DFT results

At the MACE-MPA-0 (machine-learned potential) level, Ti6MoCu (I4/mmm) shows a lowest optical phonon at the zone centre (negative if imaginary) of 121.4 cm⁻¹. According to GGA-PBEsol, LaY4P5 (Immm) has a lowest optical phonon at the zone centre (negative if imaginary) of 81.00 cm⁻¹. At the GGA-PBEsol level, MgTiIrGa (F-43m) shows a lowest optical phonon at the zone centre (negative if imaginary) of 155.8 cm⁻¹. At the PET-OMat-S (machine-learned potential) level, ZnSc4 (I4/mmm, No. 139) shows a lowest optical phonon at the zone centre (negative if imaginary) of 101.9 cm⁻¹. According to GGA-PBEsol, CuCo8 (I4/mmm, No. 139) has a lowest optical phonon at the zone centre (negative if imaginary) of 167.5 cm⁻¹. At the PET-OMat-S (machine-learned potential) level, ZrHfSbAs (P-6m2, No. 187) shows a lowest optical phonon at the zone centre (negative if imaginary) of 73.72 cm⁻¹. At the GGA-PBEsol level, ordered Cd0.8Zn0.2Te (Cm, No. 8) shows a lowest optical phonon at the zone centre (negative if imaginary) of 32.70 cm⁻¹. At the GGA-PBEsol level, BiLaO3 (P21/c, No. 14) shows a lowest optical phonon at the zone centre (negative if imaginary) of 59.40 cm⁻¹.